Calculated properties

When the (110) surface of orthorhombic ordered Sn0.5Si0.5O2 [C2221] (film 10.2 angstroms in thickness) is calculated with RPBE, the ionisation energy is 8.2 eV.

We ran PBE+SOC on the (100) surface of matlockite (PbFCl) [P4/nmm] (film 6.1 angstroms in thickness) and found that its ionisation energy is 6.4 eV.

When a 2D sheet of ordered In0.75Ga0.25Te is calculated with r²SCAN (remark: doubtful), the ionisation energy is 5.6 eV.

When the (11-20) surface of rhombohedral In2GaAl2As5 [R3m] (film 4.1 angstroms in thickness) is calculated with GGA-PBEsol, the ionisation energy is 5.4 eV.

When a 2D sheet of rhombohedral InGaSSe [R3m] (1-layer) is calculated with PBE+D3(BJ), the ionisation energy is 5.8 eV.

We ran GGA-PBE on a 2D sheet of 2H-tungsten ditelluride (thickness of 2 layers) and found that its ionisation energy is 4.6 eV.

When the (11-20) surface of trigonal LiCuClBr [P3m1] (film 7.8 angstroms in thickness) is calculated with GGA-PBE, the ionisation energy is 5.3 eV.

We ran r2SCAN+rVV10 on a sheet of Pt3SSe5 [Cm] (1 layer) (remark: doubtful) and found that its ionisation energy is 6.0 eV.

When the (11-20) surface of rhombohedral lithium bismuthate (LiBiO3) [R-3c] (film 5.4 angstroms in thickness) is calculated with LDA, the ionisation energy is 7.1 eV.

When the (001) surface of tetragonal lithium indium oxide (film 9.5 angstroms in thickness) is calculated with PBE+D3(BJ), the ionisation energy is 5.2 eV.

When the (101) surface of tetragonal bismuth oxyselenide (Bi2O2Se) [I4/mmm] (film 7.4 angstroms in thickness) is calculated with GGA-PBE, the ionisation energy is 4.7 eV. In experiments on Bi2O2Se (I4/mmm), the ionisation energy is 5.1 eV (n-type, valence band level).

We ran r2SCAN+D3(BJ) on a 2D sheet of 1T-hafnium disulfide [P-3m1] (thickness of 3 layers) and found that its ionisation energy is 6.7 eV.